First-principles data

| compound | symmetry | method | result |
|---|---|---|---|
| Pb2CuNpO6 | C2/m | DFT-r2SCAN | VB1–VB2 splitting in the spin channel of the VBM 0.16 eV |
| Cu6MoO8 | Pm-3 | r²SCAN+U | VB1–VB2 splitting in the spin channel of the VBM 0.10 eV |
| BiMgGa$_{2}$O$_{6}$ | C2/c | DFT-r2SCAN | VB1–VB2 splitting in the spin channel of the VBM 0.00 eV |
| BaCa2MnSe4 | Cmcm | r²SCAN+rVV10 | VB1–VB2 splitting in the spin channel of the VBM 0.07 eV |
| AgF6Mn | I4/mmm, no. 139 | r²SCAN+U | VB1–VB2 splitting in the spin channel of the VBM 0.29 eV |
| Na$_{2}$TlNpS$_{4}$ | P2/m | DFT-r2SCAN | VB1–VB2 splitting in the spin channel of the VBM 0.07 eV |
| Rb4NiF6 | R-3c | r²SCAN+U | VB1–VB2 splitting in the spin channel of the VBM 0.00 eV; E$_{VBM}$ − E$_{VBM}$(opposite spin) 0.07 eV |
| Ni$_{2}$GaO$_{2}$(BO$_{3}$) ludwigite | - | r²SCAN+U | VB1–VB2 splitting in the spin channel of the VBM 0.16 eV |
| CuFeICl$_{3}$ | P1 | r²SCAN+U+rVV10 | VB1–VB2 splitting in the spin channel of the VBM 0.01 eV |
| CaCu3Ga2Nb2O12 | Pn-3 | DFT-r2SCAN | VB1–VB2 splitting in the spin channel of the VBM 0.00 eV |
| Nb2MoO6 | P2/c | r²SCAN+U | VB1–VB2 splitting in the spin channel of the VBM 0.01 eV |
| CaMg6VO8 | P4/mmm | r²SCAN+U | VB1–VB2 splitting in the spin channel of the VBM 0.15 eV |